Within HSE06 ΔSCF on r²SCAN+rVV10 geometries, a C atom (in C2H2; bonded to H and C, and to O of the surface) of reacted C2H2 (inserted into a surface Si-O bond) on am-SiO2 with a surface OH concentration of 4.1 per nm² (at a coverage of 0.69/nm²) (remark: its lab check passed, but had no case like this; one small patch, and a learned potential made the glass; the surface is metastable, as it has a lower form; other products may be lower) is found to have a core-level C 1s binding energy (from the vacuum level of the adsorbate-free surface, calibrated to one measured line) of 292.65 eV.